Simulation summary

We ran r²SCAN on TaBO4 [I41/amd] and found that its differential Raman cross-section per unit volume of the most intense peak above 50 cm⁻¹ is 228.8 10⁻⁹ per cm and steradian, its total Raman scattering efficiency above 50 cm⁻¹ (excluding LO modes) is 673.4 10⁻⁹ per cm and steradian, its strongest-peak-to-total Raman area ratio A_peak/A_total is 34 % and its maximum zone-center phonon frequency without the nonanalytic correction is 1004 cm⁻¹.
When InSbSeS2 [R-3m] is calculated with r2SCAN+rVV10, the differential Raman cross-section per unit volume of the most intense peak above 50 cm⁻¹ is 15114.3 10⁻⁹ per cm and steradian, the total Raman scattering efficiency above 50 cm⁻¹ (excluding LO modes) is 58349.3 10⁻⁹ per cm and steradian, the strongest-peak-to-total Raman area ratio A_peak/A_total is 26 % and the maximum zone-center phonon frequency without the nonanalytic correction is 280 cm⁻¹.